DFT results

Q: What does r2SCAN meta-GGA give for CsRbLiI3 [Cmcm]?
A: The modulus of rigidity (G) is 6 GPa and the modulus of elasticity is 16 GPa.

Task: estimate the r2SCAN meta-GGA result for Nb$_{2}$ReIr [Fm-3m, no. 225].
Answer: modulus of rigidity (G) 45 GPa and modulus of elasticity 127 GPa